{"compound": "Pt2CoFeB4", "space_group": "Pm", "method": "LDA", "average Pt-site bond length (7 nearest neighbors) [angstrom]": 2.422}
{"compound": "Fe2CoPtB4", "space_group": "Pm", "method": "PBEsol", "average Pt-site bond length (7 nearest neighbors) [angstrom]": 2.263}